DFT results

formula  symmetry  case  method  result
MgScIrSi  F-43m  -  MACE-MPA-0 (machine-learned potential)  lowest optical phonon at the zone centre (negative if imaginary) 112.2 cm⁻¹
NiB4  R-3m  -2% biaxial strain in the (0001) plane  DFT-r2SCAN  density of states within about 0.2 eV of the Fermi level 0.147 states/eV per atom; energy relative to the unstrained cell 7.837 meV/atom; mean in-plane stress, positive in tension -8.721 GPa
LiMgHgAs  F-43m, #216  -  r2SCAN+D3(BJ)  calculated smallest direct gap 0.246 eV
Hg2ZnSeTe2  Imm2, #44  uniaxially strained by -2.4% along [100]  DFT (LDA)  volume 29.2 Å³/atom